{"compound": "a-InGaZnO4 (cooling rate 3 K/ps)", "system": "O atom (neighbours Ga at 1.81 Å (which has 3 O), In at 2.15 Å (6 O), In at 2.23 Å (5 O); 2.15 Å from the defect) at an O vacancy (charge +1; the missing O was bonded to 2 In, 1 Ga and 1 Zn; nearest metals Ga at 1.5 Å, Zn at 2.0 Å, In at 2.1 Å, In at 2.6 Å and Zn at 3.3 Å)", "method": "HSE06 on r²SCAN geometries", "remark": "not checked against measurements; a learned potential made the glass; this form is never the stable one in HSE06", "isotropic ¹⁷O hyperfine coupling [MHz]": -56.0, "principal ¹⁷O hyperfine value (smallest in size) [MHz]": -34.0, "principal ¹⁷O hyperfine value (middle in size) [MHz]": -34.0, "principal ¹⁷O hyperfine value (largest in size) [MHz]": -101}
{"compound": "amorphous SiO2 with 4.1 OH per nm²", "system": "reaction [C8H10O2Si]H* + RuO4 → [C8H10O2Si]ORuO2(OH)* at a full inhibitor layer of trimethoxy(phenyl)silane (bound by SiPh(OMe)3 + H* → SiC8H11O2* + CH4O; 2.1 per nm²), less one molecule per cell,, 1.45 nm² cell, gas at 10 Pa", "method": "transition-state theory on HSE06-D3(BJ)//r²SCAN+rVV10", "remark": "not checked against measurements; a lower path may exist; its electronic state is in doubt; one patch of a glass that a learned potential made; the reference layer relaxed to a lower form; the slab has a lower form; with estimated vibrations", "Arrhenius activation energy of the reaction from the adsorbed state (250 °C) [eV]": 1.04, "log10 of the rate constant of the reaction from the adsorbed state in s⁻¹ (250 °C)": 1.7, "log10 of the reverse rate constant in s⁻¹ (250 °C)": -14.0, "log10 of the reaction probability per collision (250 °C)": -8.3}